amorphous AlOF, reaction Al* + 3 F* + TMEDA(g) → Al vacancy + AlF3(TMEDA)(g) (TMEDA = tetramethylethylenediamine) at a top Al atom (originally bonded to 4 F and 2 O), after surface restructuring, in a cell of 1.39 nm² / rev-vdW-DF2//r2SCAN+rVV10 (remark: not checked against measurements; one site of one small amorphous model) / overall reaction energy, normalised to the number of atoms removed: 2.68 eV